We ran r2SCAN+rVV10 on a loss peak (mostly the N-C stretch of CH2 bonded to C and N) in the infrared difference spectrum (after less before, reacting groups only, field normal to the surface, 20 cm-1 line width) of the step O-Hf(NEtMe)(OH)2* + H2O → O-Hf(OH)3* + HNEtMe (earlier: Hf(NEtMe)4 binds at O-H and loses NEtMe as HNEtMe, then H2O replaces the grafted group's NEtMe with OH, releasing HNEtMe (twice)) on SiO$_{2}$(101) (α-cristobalite, 4.9 single silanols/nm²) (1.6 nm² supercell) (remark: not checked against measurements; the product may have lower forms) and found that its equivalent single-line IR intensity of the bleach (peak-height basis, per cell) is 12 km/mol.